Simulation summary

| Formula | Case | Functional | Remark | Result |
|---|---|---|---|---|
| ZrCp(NMe2)3 adsorbed on bare Ti(0001) | adsorbed without dissociation, 0.84/nm² | vdW-DF2 | at best metastable, as a reacted form is lower in r2SCAN+rVV10 | min. d(C–Ti), adsorbate C to surface Ti 2.14 angstrom |
| Pt(111) without adsorbates | one impact of a neutral 6.8 eV Xe atom, incidence angle 30° from the surface normal, impact parameters 0.92 and 1.86 Å to two top-layer Pt atoms, slab at 0 K, at peak force on the projectile | PBEsol on r2SCAN geometries | not checked against measurements; one trajectory, not a mean | E_pot − E_pot(slab at rest, projectile at ∞) 3.14 eV |
| hexagonal boron nitride | Al interstitial defect (Al_{i}) | HSE06 | a lower state may be missing; a charge may not be stable; a further charge may be stable; this method missed its lab check | minimum stable charge state -1 e |
| Si(100)-(2×1), with one OH and one H on each dimer, and every OH on the same side of the row | band of the umbrella of CH3 bonded to N (3 modes per cell) at the reacting site after the step O-H* + Hf(NEtMe)4 → O-Hf(NEtMe)3* + HNEtMe, 1.2 nm² cell | r2SCAN+rVV10 | not checked against measurements; this method's intensities are noisy on Si and Ge, and weak ones by twofold or more; the product may have lower forms | absolute IR intensity A per cell (E-field perpendicular to the surface) 0.9 km/mol |